Calculated properties

Rb3Na in Fm-3m was studied in rSCAN, where its electronic DOS in a window of about ±0.4 eV centered on the Fermi energy equals 0.715 states/eV per atom.